crystal & symmetry & case & method & remark & result \\
\hline
trilithium niobate & I4/mmm, #139 & at 4.5 GPa & r2SCAN meta-GGA & - & lattice constant a 4.079 Å; lattice constant c 8.239 Å; density 4.305 g/cm³; mean distance to the nearest neighbour 1.991 Å; shortest distance from Nb to its first shell of neighbours 1.907 Å; longest distance from Nb to its first shell of neighbours 2.040 Å \\
ZrNi₄Sn & F4̄3m, #216 & on the lattice of ZrNi4Zn & DFT (PBEsol) & - & density of states within about 0.2 eV of the Fermi level 0.876 states/eV per atom; Drude plasma energy (mean over directions) 2.543 eV; resistivity times mean free path, ρλ (mean over directions) 14.88 10⁻¹⁶ Ω m² \\
PtNiGeSi & Pmm2 & at 7.5 GPa & DFT (PBEsol) & - & density of states within about 0.2 eV of the Fermi level 0.237 states/eV per atom; mean Fermi velocity 6.395 10⁵ m/s \\
Ca6NiPd2In3 & Cmmm & - & DFT-LDA & doubtful: it includes the strain energy of another functional's geometry & formation energy -0.46 eV per atom \\
half-Heusler NbIrGe & - & +3% uniaxial strain along [111], other dimensions held & r2SCAN meta-GGA & - & calculated smallest direct gap 1.393 eV \\
ScCuSTe & C2/m & - & r2SCAN meta-GGA & - & hole mass (harmonic mean over directions) 0.272 m_e; highest zone-centre vibration of the computed cell 305.2 cm⁻¹ \\
SrCa2N2 & P-3m1 & - & DFT (PBEsol) & - & hole mass (harmonic mean over directions) 1.429 m_e; shear modulus (Hill average) 30.39 GPa; Young's modulus (Hill average) 79.51 GPa; elastic constant C11 127.1 GPa; elastic constant C12 53.70 GPa \\
Au₂ZnGa₂ & P3̄m1, #164 & - & MACE-MPA-0 (machine-learned potential) & - & elastic constant C44 12.38 GPa; Poisson's ratio (Hill average) 0.419; longitudinal speed of sound in a polycrystal 2.805 km/s; transverse speed of sound in a polycrystal 1.049 km/s; elastic Debye temperature 133.7 K \\
Hf2B & R3m & - & HSE06 hybrid DFT & - & volume 16.4 Å³ per atom \\
Mg5ZnS2Te4 & P3m1 & -1.2% biaxial strain in the (0001) plane & DFT (PBEsol) & - & volume 28.2 Å³ per atom \\
HfSeTe & P3m1, #156 & - & rVV10 & - & density 7.456 g/cm³; mean distance to the nearest neighbour 2.776 Å; lattice constant a 3.900 Å; lattice constant c 6.511 Å; mean distance from the Hf site to its 6 nearest neighbours 2.813 Å \\
Ni₂In & Fd3̄m, #227 & - & BEEF-vdW & - & bulk modulus 123 GPa \\
Hf₃ZrIn₂C₂ & P3m1, #156 & - & SCAN & - & density of states within about 0.2 eV of the Fermi level 0.243 states/eV per atom \\
CSi₇ & Pmm2, #25 & - & AK13 & doubtful: so small a gap may close between the k-points & calculated band gap 0.08 eV \\
Cs2Ba2BiSb & P-4m2 & - & PET-MAD-S 1.6 (machine-learned potential) & - & shear modulus (Hill average) 7.35 GPa; Young's modulus (Hill average) 19.17 GPa; elastic constant C11 25.54 GPa; elastic constant C12 14.50 GPa; elastic constant C13 8.77 GPa; elastic constant C33 31.49 GPa \\
beta-elemental tin & I4₁/amd, #141 & - & r2SCAN meta-GGA & - & resistivity times mean free path, ρλ (in the basal plane) 8.519 10⁻¹⁶ Ω m²; resistivity times mean free path, ρλ (along c) 9.605 10⁻¹⁶ Ω m² \\
TiNbGaC & P6₃mc, #186 & - & DFT (PBEsol) & - & density of states within about 0.2 eV of the Fermi level 0.294 states/eV per atom; shear modulus (Hill average) 113.4 GPa; Young's modulus (Hill average) 279.6 GPa; elastic constant C11 324.0 GPa; elastic constant C12 106.9 GPa; elastic constant C13 106.8 GPa \\
InGaAlBSb4 & P222 & - & r2SCAN meta-GGA & - & highest zone-centre vibration of the computed cell 456.0 cm⁻¹; energy of mixing from Ga2AlBSb4 and In2AlBSb4 in the P-42m structure 9.973 meV/atom \\
BaLaIr2Ge2 & P4mm & - & DFT (PBEsol) & without LO-TO splitting & highest zone-center phonon 228 cm⁻¹ \\
YAlPAs & Cc, #9 & - & TM & - & volume 21.6 Å³ per atom \\
platinum ditelluride & P3̄m1, #164 & -2.4% biaxial strain in the (0001) plane, other dimensions held & DFT (PBEsol) & - & lowest optical phonon at the zone centre (negative if imaginary) 113.4 cm⁻¹ \\
Ta₅Ru & Cmmm, #65 & - & DFT (PBEsol) & - & longitudinal speed of sound in a polycrystal 4.473 km/s; transverse speed of sound in a polycrystal 2.145 km/s; elastic Debye temperature 280.4 K \\
HfZr2Co3Ni3Ga3 & Imm2 & - & r2SCAN meta-GGA & doubtful & formation energy -0.51 eV per atom \\
TaMnCoAl & F4̄3m, #216 & at 3 GPa & DFT (PBEsol) & - & volume 12.5 Å³ per atom \\